DFT results

At the WC level, a two-dimensional structure of GaAsP$_{2}$ (ε = +1.5% along the shortest lattice translation, zero transverse strain) shows an E$_{strain}$ of 1.614 meV/atom and a uniaxial stress (tension positive) of 1.109 N/m.
According to PET-OMat-S (machine-learned potential), a two-dimensional structure of GeBrI (biaxially strained in plane by +0.5%) has an E$_{strain}$ of 0.234 meV/atom and an average in-plane stress (tensile positive) of 0.145 N/m.
At the SevenNet-l3i5 (machine-learned potential) level, Pb2ZrTaO6 in P4/mmm (-0.75% biaxial strain in the (001) plane) shows an E$_{strain}$ of 1.628 meV/atom and an average in-plane stress (σ$_{xx}$ + σ$_{yy}$)/2 (tensile > 0) of -2.467 GPa.
According to DFT-PBE, a two-dimensional structure of HfSnSe$_{2}$Te$_{2}$ (biaxially strained in plane by +1.5%) (remark: doubtful) has an E$_{strain}$ of 3.503 meV/atom.
According to PET-MAD-S 1.6 (machine-learned potential), ordered In$_{0.5}$Ga$_{0.25}$Al$_{0.25}$Sb in Pmm2 ([010] axis strained uniaxially by +1.5%) has an E$_{strain}$ of 1.358 meV/atom and an applied uniaxial stress (σ > 0 for tension) of 0.926 GPa.
At the PET-MAD-S 1.6 (machine-learned potential) level, KCuNbN2 in P-4m2 (+1.6% biaxial strain in the (100) plane, other dimensions held) shows an E$_{strain}$ of 3.207 meV/atom and an average in-plane stress (σ$_{xx}$ + σ$_{yy}$)/2 (tensile > 0) of 1.907 GPa.
At the PET-OMat-S+D3(BJ) (machine-learned potential) level, anatase-type zirconia ([001] axis strained uniaxially by +1.5%) shows an E$_{strain}$ of 1.324 meV/atom and an applied uniaxial stress (σ > 0 for tension) of 1.947 GPa.
According to PET-OMAD-S (machine-learned potential), Ni$_{3}$Sn$_{2}$Sb$_{2}$ in C2/m ((100) plane strained biaxially by +2%, remaining dimensions unchanged) has an E$_{strain}$ of 10.09 meV/atom and an average in-plane stress (σ$_{xx}$ + σ$_{yy}$)/2 (tensile > 0) of 4.300 GPa.